DFT results

When an In atom (bonded to 5 O; to 6 O without the defect; 2.12 Å from the defect) at an O vacancy (charge +2; the missing O was bonded to 1 In, 1 Ga and 1 Zn; nearest metals Zn at 1.7 Å, In at 2.1 Å, Ga at 2.9 Å, Zn at 3.2 Å and Zn at 3.5 Å) in amorphous InGaZnO$_4$ generated with a cooling rate of 270 K/ps is calculated with LAK on r²SCAN geometries (remark: such values missed their lab check, which had only other elements; a learned potential made the glass; includes a lasting rearrangement of the glass), the quadrupole coupling C_Q of ¹¹⁵In is 166 MHz.